Calculated properties

r2SCAN with a full core hole run on amorphous mixed oxide of indium, gallium and zinc in the atomic proportions 1:4:1, O atom (neighbours Ga at 1.84 Å (which has 4 O), Zn at 1.88 Å (4 O), Ga at 1.93 Å (5 O)), melt-quench model no. 4, without defects, 1 eV smearing, energy calibration from the experimental ZnO peak position (remark: not checked against measurements; a learned potential made the glass) finished: O K-edge XAS peak cross-section (1st of 3 peaks) = 1.17 Mb, σ_peak (O K-edge, 2nd of 3 peaks) = 1.05 Mb, O K-edge XAS peak height (absolute cross section, 3rd of 3 peaks) = 0.44 Mb
r2SCAN with a full core hole run on InGaZnO4 quenched into the amorphous state at 3 K ps⁻¹, O atom (neighbours Ga at 1.85 Å (which has 4 O), Ga at 1.90 Å (3 O), In at 2.16 Å (5 O); 2.93 Å from the defect) at an O vacancy (charge 0; the missing O was bonded to 1 In, 1 Ga and 1 Zn; nearest metals Ga at 1.6 Å, Zn at 1.6 Å, In at 1.9 Å, Ga at 3.5 Å and Ga at 3.6 Å), broadening = 1 eV, energy calibrated to expt. ZnO peak (remark: not checked against measurements; a learned potential made the glass) finished: O K-edge XAS peak cross-section (1st of 3 peaks) = 1.20 Mb, σ_peak (O K-edge, 2nd of 3 peaks) = 0.87 Mb, O K-edge XAS peak height (absolute cross section, 3rd of 3 peaks) = 0.53 Mb